Computed values

The mean spectrum of 8 random O atoms in amorphous InGaZnO4 (defect-free, quenched sample 1, 1 eV broadening, energy scale calibrated to ZnO's measured peak) was studied in r2SCAN with half a core hole (remark: not checked against measurements; a learned potential made the glass), where its O K-edge peak absorption cross section (single peak) equals 0.93 Mb.